Calculations on the (01-12) surface plane of iron chromium oxide (Fe2Cr3O12) (space group R-3) (slab: large) with the study of adsorption in HSE06 (starting from r2SCAN's structures) yield a HSE06 adsorption energy of OH of 2.35 eV. Calculations on the (0001) surface plane of calcium tantalum oxide (Ca5Ta4O15) (space group P-3c1) with the study of adsorption in HSE06 (starting from r2SCAN's structures) yield a HSE06 adsorption energy of OH of 2.15 eV. With the study of adsorption in HSE06 (starting from r2SCAN's structures), we obtain for the (100) surface plane of Tm2GeO5 (space group P21/c) a HSE06 adsorption energy of OH of 2.25 eV. With the study of adsorption in HSE06 (starting from r2SCAN's structures), we obtain for the (110) surface plane of Li2Te2O5 (space group Pbcn) (slab: large) a HSE06 adsorption energy of OH of 1.95 eV.